1. Y2LaSi6 (space group P6/mmm): r2SCAN ρ(300 K) 34 uOhm cm
2. AuNbTaHf (space group F-43m): PBEsol ρ(300 K) 30 uOhm cm